First-principles data

Crystal; Symmetry; System; Method; Remark; Result; experimental value
bare Cu(111) as against amorphous HfO2 with 6.7 × 10¹⁴ OH/cm²; -; "initial uptake of methoxo(methyl)bis(methylcyclopentadienyl)hafnium after the inhibitor pyridine (100 Pa; a layer with a one-molecule gap in each cell wherever it stays), under 10 Pa of precursor"; transition-state theory on optB88-vdW//r²SCAN+rVV10 (no better than guessing on published processes); "r2SCAN+rVV10 missed its lab check on sticking probabilities; first steps on ideal surfaces, not a film's selectivity; one patch of a glass that a learned potential made; the limits are for a further step that takes 1 s or no time; this approach missed its lab check on selectivity; uptake on Cu(111) may be too low; uptake on HfO2 may be too low"; "lower bound on log10 of the ratio of uptake rates, Cu(111) to HfO2, at 150 °C -10.3; lower bound on log10 of the ratio of uptake rates, Cu(111) to HfO2, at 250 °C -9.7; lower bound on log10 of the ratio of uptake rates, Cu(111) to HfO2, at 350 °C -6.5; upper limit of log10 of the uptake rate on Cu(111) over that on HfO2 at 150 °C -1.0; upper limit of log10 of the uptake rate on Cu(111) over that on HfO2 at 250 °C -0.9; upper limit of log10 of the uptake rate on Cu(111) over that on HfO2 at 350 °C -0.9"; -
amorphous SiO2 of ordinary density, built by bond switching; -; reaction Si-O + H2O → Si-OH + H-O of one molecule with one Si-O bond, at one 1.62 Å bond picked for a low transition state, with the attacked Si bonded to 4 O, and the leaving O to 2 Si at an angle of 122° to the bond; r²SCAN on r²SCAN+rVV10 geometries; "not checked against measurements; the glass is a bond-switching model"; pre-reactive complex energy relative to the separated reactants (free molecule and empty glass) -0.41 eV; -
gaseous FeBr(CO)4⁻; -; singlet, anion of: bromotetracarbonyliron; ωB97X-D3(BJ); -; "Fe partial atomic charge (Hirshfeld) -0.14 e; Br partial atomic charge (Hirshfeld) -0.35 e; algebraically smallest Hirshfeld charge of an individual carbon monoxide ligand -0.13 e; Hirshfeld charge of the most positive CO ligand -0.11 e"; -
Ge (Fd-3m) with Te on 3.12% of the Ge sites (1.4×10²¹ cm⁻³); -; periodic array of neutral dopants, at the undoped r2SCAN lattice, no spin-orbit coupling, conduction band edge taken at L; HSE06 on r²SCAN geometries; this method missed its lab check; "increase in the optical gap ΔE_g,opt (undoped host, rigid bands, equal electron density) 0.764 eV; optical effective mass for the same electron doping modeled by a rigid Fermi-level shift in the undoped host 0.244 m_0; unscreened ħω_p (undoped host, rigid bands, same electron concentration) 3.93 eV"; -
a-In-Ga-O (cation ratio In:Ga = 2:1); -; "Ga atom (neighbours O at 1.84, 1.85, 1.85 and 1.95 Å; nearest metal In at 3.13 Å), quenched structure 2, no defects"; LAK ΔSCF on r²SCAN geometries; "not checked against measurements; a learned potential made the glass"; Ga 2p chemical shift in binding energy, referenced to the average of all Ga sites in the defect-free film 0.06 eV; -
amorphous InGaZnO_x (In/Ga/Zn molar ratio 3/1/2); -; "H atom (neighbours In at 1.78 Å (which has 5 O), Zn at 1.82 Å (4 O); nearest O at 2.46 and 2.46 Å) at interstitial H (charge -1; as H on metal; nearest metals In at 1.8 Å, Zn at 1.8 Å, In at 2.8 Å, Zn at 2.8 Å and Zn at 3.0 Å)"; DFT (r2SCAN); "such values missed their lab check, which had only other elements; a learned potential made the glass; usually not the lowest form at this charge; includes a lasting rearrangement of the glass"; "²H quadrupole coupling constant C_Q 0.061 MHz; asymmetry parameter of the nuclear quadrupole interaction 0.22"; -
CrB-type ZrAl; Cmcm; -; TASK; not checked against measurements; "total Fermi surface area, summed over both spins 23.2 Å⁻²; average Fermi velocity 5.88 ×10⁵ m/s; g(E_F), electronic density of states per atom at the Fermi level 0.522 states/(eV atom)"; -
the gas-phase dissociation CHF=CH → C2HF + H; -; parent molecule: 2-fluorovinyl radical; PBE0-D3(BJ)//ωB97X-D3(BJ); not checked against measurements; bond dissociation energy (BDE) at 0 K 2.17 eV; -
the gas-phase dissociative electron attachment e⁻ + RuCp(allyl)(CO) → Ru(allyl)(CO)⁻ + Cp; -; -; ωB97M-V//ωB97X-D3(BJ); "not checked against measurements; a ground state's spin is unsure"; thermodynamic threshold (T = 0 K) 3.46 eV; -
Y–Lu pair (neutral atoms, isolated); -; minimum-energy electronic state among those found; scalar-relativistic r²SCAN; -; "HOMO energy at 1.4 Å -3.34 eV; HOMO energy at 1.5 Å -2.92 eV; HOMO energy at 1.6 Å -2.64 eV; HOMO energy at 1.8 Å -2.87 eV; HOMO energy at 2 Å -2.44 eV; HOMO energy at 2.2 Å -2.99 eV"; -
LaAlO3 in its perovskite form; -; R-3c film in (111) orientation, strained +2% along both in-plane directions; DFT (PBEsol); not checked against measurements; "strain energy relative to the unstrained cell 47.8 meV per formula unit; avg. in-plane stress (tensile +, compressive −) 7.5 GPa"; -
Si0.5Ge0.5(100)-(2×1), with one H on each dimer atom; -; reaction Ge-H* + Ru(tmm)(CO)3 → Ge-Ru(CO)3(tmm·H)* (Ru(tmm)(CO)3 = tricarbonyl(trimethylenemethane)ruthenium), 1.22 nm² cell; rev-vdW-DF2//r²SCAN+rVV10; "r2SCAN+rVV10 missed its lab check on barriers; from a constrained structure, not a true saddle; one random arrangement of the alloy"; "activation energy E_a referenced to the adsorbed state 1.26 eV; transition-state energy referenced to the reactants at infinite separation 0.87 eV"; -
InGaZnO4 (amorphous, quench rate = 270 K/ps); -; "O atom (bonded to 2 In, 1 Ga and 1 Zn; 2.96 Å from the defect) at interstitial H (charge -1; as H on metal; nearest metals Zn at 1.7 Å, In at 1.8 Å, Zn at 2.9 Å, Ga at 3.2 Å and In at 3.4 Å)"; LAK on r²SCAN geometries; "such values missed their lab check; a learned potential made the glass; usually not the lowest form at this charge; includes a lasting rearrangement of the glass"; NQCC C_Q for ¹⁷O 1.23 MHz; -
6-layer stack of BN in Ab Bc Ab Bc Ab Bc stacking; -; stacking written from the bottom layer up, anion sites capitalized; HSE06-D3(BJ) on r²SCAN+rVV10 geometries; not checked against measurements; "potential step (top vacuum minus bottom vacuum) 110.1 mV; out-of-plane 2D polarization (positive upward) 0.975 pC/m"; -
hydrogenated amorphous carbon (a-C:H) with 36% H (modelled as C96H54); -; one NH3 molecule, at one cell's lowest site, centred 2.12 Å from the nearest atom of the undisturbed glass, closest contact H to C 2.11 Å, at rest; r²SCAN+rVV10; "the glass is a bond-switching model; for the intact gas, which may also react with the glass"; "guest harm. vib. freq. (highest, glass fixed) 3500 cm^-1; rigid-host harmonic frequency ω of guest mode 2 (in descending order of frequency) 3480 cm^-1; harmonic vibrational frequency of the guest's 3rd highest mode with the glass atoms frozen 3400 cm^-1; harmonic vibrational frequency of the guest's 4th highest mode with the glass atoms frozen 1640 cm^-1; harmonic vibrational frequency of the guest's 5th highest mode with the glass atoms frozen 1640 cm^-1; harmonic vibrational frequency of the guest's 6th highest mode with the glass atoms frozen 1180 cm^-1"; -
gaseous AgO; -; name: silver monoxide; CCSD(T)//ωB97X-D3(BJ); not checked against measurements; "vertical ionization energy 9.09 eV; AIE 8.90 eV; vertical electron affinity 1.25 eV; AEA 1.29 eV; vertical detachment energy (VDE) of the anion 1.35 eV"; -
a 3-layer stack of GaSe in AbbA BccB CbbC stacking; -; sites lettered from the bottom, anions in capitals; DFT (LDA); "not checked against measurements; the LDA lacks long-range dispersion"; E_b per interface 8.86 meV/Å²; -
WSi2; I4/mmm; C11b structure, at a fixed hydrostatic pressure of 8 GPa; RPBE; -; "lattice parameter a 3.201 Å; length of lattice vector c 7.812 Å"; WSi2 (C11, tetragonal, I4/mmm) at ambient pressure: a = 3.211, c = 7.829 Å
P42/nmc tetragonal HfO2, La on 6.25% of cation sites, compensating O vacancies on 1.56% of O sites; -; coherent with the (111) plane of the polar phase at -3% biaxial strain, in its own most stable orientation, one SQS supercell (Hf30La2O63); HSE06 on r²SCAN+rVV10 geometries; "not checked against measurements; the tetragonal cell is distorted, and is tetragonal only on average"; computed E_g (counting any defect levels) 5.91 eV; -
amorphous In-Zn oxide (In:Zn = 1:1); -; "In atom (bonded to 5 O and 1 H; to 6 O without the defect; 2.12 Å from the defect) at an O vacancy holding one H (charge +1; as H on metal; the missing O was bonded to 2 In and 1 Zn; nearest metals Zn at 1.9 Å, In at 1.9 Å, In at 2.1 Å, Zn at 3.4 Å and Zn at 3.5 Å)"; DFT (r2SCAN); "such values missed their lab check, which had only other elements; a learned potential made the glass"; "¹¹⁵In nuclear quadrupole coupling constant (C_Q) 259 MHz; asymmetry parameter of the nuclear quadrupole interaction 0.66"; -
amorphous InGaZnO_x (In/Ga/Zn molar ratio 2/1/2); -; O atom (bonded to 1 In, 1 Ga and 2 Zn at 1.93 to 2.22 Å), quenched structure 2, no defects; r²SCAN with semicore states; "such values missed their lab check; a learned potential made the glass"; NQCC C_Q for ¹⁷O 3.50 MHz; -
B2 PdIn; -; r2SCAN lattice parameters and atomic positions; HSE06 + Boltzmann transport with a constant relaxation time; the same calculation in r2SCAN missed its lab check on Hall coefficients for a constant mean free path; weak-field ordinary Hall coefficient at 295 K 0.450 ×10⁻¹⁰ m³/C; -
As–La pair (neutral atoms, isolated); -; lowest-lying state found, central collision (b = 0), energy in the centre-of-mass frame; scalar-relativistic r²SCAN; not checked against measurements; "apsis of the collision at 300 eV 0.920 Å; apsis of the collision at 1000 eV 0.675 Å; apsis of the collision at 3000 eV 0.4761 Å"; -
Al(acac)I adsorbed on Al/Co-terminated CoAl(110); -; acac: acetylacetonate; optB88-vdW//rev-vdW-DF2; "the same calculation in rev-vdW-DF2 missed its lab check; a pose with a barely broken bond is lower; some starts fell apart, so it may be short-lived"; formation energy relative to Al(s), CH4(g), H2O(g), HI(g) and H2(g) -0.10 eV; -
N2 adsorbate on a hydroxylated α-Al2O3(0001) surface with a bridging OH coverage of 15.3 per nm²; -; molecular adsorption, coverage 0.73 nm⁻²; r²SCAN+rVV10; -; "net atoms-in-molecules (Bader) charge on the adsorbate -0.01 e; adsorption-induced change in vacuum level, ΔE_vac 0.02 eV"; -
isolated Ir adatom at an In-alloyed B-type step edge on Ir(111) (In in alternate edge sites); -; -; transition-state theory on PBEsol with r²SCAN+rVV10's prefactor; "the same calculation in r2SCAN+rVV10 missed its lab check on barriers; the adatom is metastable, as it's lower once it enters or rearranges the surface; the added element's arrangement is assumed"; "step-edge diffusion hop rate per path along the lower side of the step at 25 °C 0.036 s⁻¹; step-edge diffusion hop rate per path along the lower side of the step at 100 °C 21 s⁻¹; step-edge diffusion hop rate per path along the lower side of the step at 250 °C 31000 s⁻¹; step-edge diffusion hop rate per path along the lower side of the step at 400 °C 1.7e+06 s⁻¹"; -
Pd2Si; P-62m; point defect F_i, lowest-energy site, F coordinated by 1 Si, relative to gas-phase F2; RPBE on rescaled r²SCAN geometries; not checked against measurements; "dissolution energy neglecting zero-point vibrations -0.87 eV; impurity solution energy after r2SCAN zero-point correction -0.84 eV"; -
SF6 adsorbed on the clean AlN(10-10) surface; -; molecular adsorption, coverage 1.08 nm⁻²; r²SCAN+rVV10; at best metastable, as a reacted form is lower in r2SCAN+rVV10; "slab deformation energy 0.02 eV; adsorbate deformation energy 0.09 eV; adsorbate-surface interaction energy E_int at the adsorbed geometry -0.53 eV; nonlocal correlation contribution to the adsorption energy (dispersion) -0.25 eV"; -
amorphous Ta2O5 with 4.7 OH per nm²; -; trimethoxy(propyl)silane adsorbed, 1.27 nm² cell; ωB97M-V//r²SCAN+rVV10; "not checked against measurements; one patch of a glass that a learned potential made; the slab has a lower form"; ΔE_ads for the molecularly adsorbed state (negative = stable) -1.74 eV; -
Si(110) covered by a monolayer of hydrogen (one atom bound to each uppermost Si); -; reaction Si-H* + PCl3 → Si-PCl2* + HCl, 1.25 nm² supercell; optB88-vdW//r²SCAN+rVV10; not checked against measurements; "E(adsorbed products) − E(separated reactants) -0.32 eV; reaction energy to the fully separated products, referenced to the separated reactants -0.05 eV; energy required to desorb the gaseous product 0.27 eV"; -
silicon–nitrogen bond rupture in a cluster model of polysilazane or hydrogen-rich nitride, SiH2(NH2)-NHSiH3, through acid hydrolysis with the H3O⁺ ion in aqueous media; -; 3 extra explicit H2O, [etchant] = 1 M, associative pathway; r²SCAN-D4/SMD//B3LYP-D4; this method missed its lab check; "G_rel of the reactant complex (RC) at 25 °C, with the infinitely separated reactants set to zero -5.9 kJ/mol; Gibbs energy change from the separated reactants to the first intermediate (adduct) at 25 °C -20.2 kJ/mol; Gibbs energy ΔG of the 2nd intermediate (addition complex) relative to the infinitely separated reactants at 25 °C -13.7 kJ/mol; Gibbs free energy of TS3 (H transfer) relative to the separated reactants at 25 °C -9.3 kJ/mol; Int3 adduct free energy vs. free reactants (25 °C) -50.6 kJ/mol; free energy of the product complex with respect to the isolated reactants at 25 °C -63.3 kJ/mol"; -
gaseous PtI3; -; name: platinum triiodide; ωB97X-D3(BJ); -; "length of the shortest bond between central Pt and ligand I 2.445 Å; maximum Pt–I distance (central atom to ligand) 2.480 Å; θ_min(I–Pt–I) 107 °; θ_max(I–Pt–I) 146 °"; -